Computed values

Cu1 In1 Lu1 in P-62m / PBEsol (remark: without LO-TO splitting) / highest optical phonon frequency at Γ: 194 1/cm